Calculated properties

[LDA] 1T-TiSe₂, free-standing 2D crystal, 3L: WF = 5.63 eV
[r2SCAN] orthorhombic BeZn₂Te₃ in Imm2: static dielectric constant = 9.8